Calculated properties

Within r²SCAN, CrSc3Na3Se8 (R-3m) is found to have a mean Bader charge (Na) of 0.86 e, a mean Bader charge (Sc) of 1.80 e, a mean Bader charge (Cr) of 1.28 e and a mean Bader charge (Se) of -1.16 e.
Pd3RhMn4 (Pmmm) was studied in r²SCAN, where its mean Bader charge (Mn) equals 0.78 e, its mean Bader charge (Rh) equals -0.82 e and its mean Bader charge (Pd) equals -0.77 e.
Ga2Au3Y2 (C2/m) was studied in r²SCAN, where its mean Bader charge (Y) equals 1.71 e, its mean Bader charge (Au) equals -1.03 e and its mean Bader charge (Ga) equals -0.17 e.
AlAuSc2C (P4/mmm) was studied in r²SCAN, where its mean Bader charge (Sc) equals 1.65 e, its mean Bader charge (Au) equals -2.16 e, its mean Bader charge (Al) equals 1.69 e and its mean Bader charge (C) equals -2.84 e.
Al2InMgSr (Imm2) was studied in r²SCAN, where its mean Bader charge (Sr) equals 1.35 e, its mean Bader charge (Mg) equals 1.43 e, its mean Bader charge (In) equals -1.72 e and its mean Bader charge (Al) equals -0.53 e.
Within r²SCAN, TiHf3Sb2 (Immm) is found to have a mean Bader charge (Hf) of 0.99 e, a mean Bader charge (Ti) of 0.77 e and a mean Bader charge (Sb) of -1.87 e.
Within r²SCAN, Sc3Mg3Pd2Pt (P-62m) is found to have a mean Bader charge (Sc) of 1.55 e, a mean Bader charge (Mg) of 1.46 e, a mean Bader charge (Pd) of -2.73 e and a mean Bader charge (Pt) of -3.59 e.
Within r²SCAN, V12PtSi3 (Pmmm) is found to have a mean Bader charge (V) of 0.56 e, a mean Bader charge (Pt) of -2.31 e and a mean Bader charge (Si) of -1.48 e.
Within r²SCAN, LaNbO4 (I41/a) is found to have a mean Bader charge (La) of 2.26 e, a mean Bader charge (Nb) of 2.75 e and a mean Bader charge (O) of -1.25 e.
Within r²SCAN, LaRh3As (I4mm) is found to have a mean Bader charge (La) of 1.59 e, a mean Bader charge (Rh) of -0.49 e and a mean Bader charge (As) of -0.10 e.
Within r²SCAN, Li6OsO6 (R-3) is found to have a mean Bader charge (Li) of 0.89 e, a mean Bader charge (Os) of 2.51 e and a mean Bader charge (O) of -1.31 e.
Ga2InAuSr (Imm2) was studied in r²SCAN, where its mean Bader charge (Sr) equals 1.42 e, its mean Bader charge (Au) equals -1.22 e, its mean Bader charge (In) equals 0.16 e and its mean Bader charge (Ga) equals -0.18 e.
ScAg6Zn5 (Cmmm) was studied in r²SCAN, where its mean Bader charge (Sc) equals 1.57 e, its mean Bader charge (Ag) equals -0.43 e and its mean Bader charge (Zn) equals 0.20 e.
Within r²SCAN+rVV10, Sb6O5F8 (P1) is found to have a mean Bader charge (Sb) of 2.09 e, a mean Bader charge (O) of -1.29 e and a mean Bader charge (F) of -0.76 e.
Within r²SCAN, FeNiRh4Al2 (P4/mmm) is found to have a mean Bader charge (Fe) of 0.75 e, a mean Bader charge (Ni) of 0.23 e, a mean Bader charge (Rh) of -1.24 e and a mean Bader charge (Al) of 2.00 e.
UTl2Sb2S6 (P-1) was studied in r²SCAN+rVV10, where its mean Bader charge (Tl) equals 0.64 e, its mean Bader charge (U) equals 2.12 e, its mean Bader charge (Sb) equals 1.26 e and its mean Bader charge (S) equals -0.98 e.